DFT results

Task: estimate the r²SCAN result for tetragonal La₂AuIn (#123).
Answer: mean Bader effective charge QB of La 1.34 e, mean Bader effective charge QB of Au -1.50 e and mean Bader effective charge QB of In -1.18 e

Task: estimate the r²SCAN result for cubic Ca₃Co₄Si₄ (#217).
Answer: Ca 3d contribution to N(EF) in states per eV per Ca atom 0.36, Co 3d contribution to N(EF) in states per eV per Co atom 0.91 and Si 3p contribution to N(EF) in states per eV per Si atom 0.36